Simulation summary

Compound & Symmetry & Functional & Result \\
\hline
Li2CaBeAl2N4 & Pc & HSEsol & calculated minimum vertical gap between the valence and conduction bands 4.27 eV; mass density 2.88 g/cm³; ΔE vs. competing phases 115 meV atom⁻¹ \\
(001)-oriented BaSrBe$_{4}$N$_{4}$ surface & P4/nbm & band alignment in G0W0 (on r2SCAN's bands) & E$_{vac}$ − E$_{VBM}$ at the G0W0 level 2.38 eV; E$_{vac}$ − E$_{CBM}$ (G0W0, most stable face) -0.73 eV \\